First-principles data

Compound; System; Method; Remark; Result
unsupported 5-cation-layer HfO₂ (111) slab cleaved from the cubic Fm-3m phase; at +1.5% biaxial strain, bare, held to its symmetry; r²SCAN+rVV10; "not checked against measurements; keeps its phase only while its symmetry is held"; "mean bond length in cation layer 1 (counted from the surface, mean of both faces) 2.192 Å; mean bond length in cation layer 2 (counted from the surface, mean of both faces) 2.186 Å; mean bond length in cation layer 3 (counted from the surface, mean of both faces) 2.193 Å"
unsupported 8-cation-layer ZrO₂ (111) slab cleaved from the cubic Fm-3m phase; clean surface, symmetry-constrained; r²SCAN+rVV10; "not checked against measurements; keeps its phase only while its symmetry is held"; "mean bond length in cation layer 1 (counted from the surface, mean of both faces) 2.198 Å; mean bond length in cation layer 2 (counted from the surface, mean of both faces) 2.195 Å; mean bond length in cation layer 3 (counted from the surface, mean of both faces) 2.200 Å; mean bond length in cation layer 4 (counted from the surface, mean of both faces) 2.200 Å"